At the HSE06 ΔSCF on r2SCAN+rVV10 geometries level, a surface Hf atom (bonded to 7 O; 3.3 Å below the surface's top heavy atom; one of 2 alike) of amorphous HfO2 surface at a coverage of 6.7 OH per nm² (remark: its lab check passed, but had no case like this; one small patch, and a learned potential made the glass; its calibration, in a metal, may not carry over; less sure for a transition metal in a compound) shows a core-level Hf 4f7/2 binding energy (from the vacuum level, calibrated to one measured line) of 20.72 eV.